Computed values

Within DFT-r2SCAN, the (331) surface of LuHO (F-43m) is found to have a surface energy γ of 1.14 J/m².
Within r²SCAN+rVV10, the (021) surface plane of orthorhombic PoSe3 (#63) is found to have a surface energy γ of 0.25 J/m².